First-principles data

(C4H4N2)(C6H2O4Cl2) in P-1 | r2SCAN+rVV10 | hole mass along an axis tilted 11° from [110] 4.6 m_0 | hole effective mass mh* at 23° from the (100) normal 8.2 m_0
Ca2CuF6 in P4_2/mnm | DFT (r2SCAN) | in-plane (ab) hole effective mass 26 m_0
beta-Ti(H2PO4)(PO4) | r2SCAN+rVV10 | hole mass along the b-axis 1.6 m_0
C8H12CuN6O8 in P2_1/c | r2SCAN+rVV10 | hole mass along an axis tilted 2° from [101] 12 m_0 | hole mass along the b-axis 41 m_0
SrZnO2 in R-3m | DFT (r2SCAN) | in-plane (ab) hole effective mass 2.6 m_0 | hole effective mass along the c axis 1.1 m_0
Ti2RhIrAs2 in Pm | DFT (r2SCAN) | mh* (15° from c) 0.76 m_0 | hole effective mass mh* at 15° from the (100) normal 0.80 m_0 | hole mass along the b-axis 0.83 m_0
sigma-Ni2P2O7 | r2SCAN+U | hole band mass in a direction inclined at 13° to [100] 5.1 m_0 | hole mass 13° off the ab-plane normal 12 m_0 | hole mass along the b-axis 20 m_0
Rb3AcNp2S6 in C2/m | r2SCAN+rVV10 | mh* (∥ a) 1.3 m_0 | hole mass along the b-axis 1.3 m_0 | out-of-plane hole effective mass (⊥ ab) 15 m_0
GaPO4 in R-3 | DFT (r2SCAN) | hole effective mass along the c axis 48 m_0
PdSeICl in P-1 | r2SCAN+rVV10 | hole mass along an axis tilted 35° from [110] 0.56 m_0 | mh* (20° from c) 0.98 m_0 | hole mass along an axis tilted 23° from [1−1−1] 4.2 m_0
Y4Si3S12 in R3c | DFT (r2SCAN) | in-plane (ab) hole effective mass 2.4 m_0 | hole effective mass along the c axis 2.6 m_0
AgVO2(SeO3) in Pbcm | DFT (r2SCAN) | mh* (∥ a) 1.1 m_0 | hole effective mass along the c axis 14 m_0 | hole mass along the b-axis 35 m_0
SrCaFe2O5 in Pna2_1 | r2SCAN+U | mh* (∥ a) 0.40 m_0 | hole mass along the b-axis 0.60 m_0
WICl3 in C2/c | r2SCAN+U+rVV10 | hole mass along the b-axis 4.8 m_0 | hole band mass in a direction inclined at 16° to [100] 5.1 m_0 | hole mass 16° off the ab-plane normal 13 m_0
Tl2Cu2NiF6 in C2/m | r2SCAN+U | hole mass along the b-axis 28 m_0 | hole mass 15° off the ab-plane normal 30 m_0
Cs2Pd3Se4 in Fmmm | r2SCAN+rVV10 | hole mass along the b-axis 1.1 m_0 | mh* (∥ a) 2.7 m_0 | hole effective mass along the c axis 3.3 m_0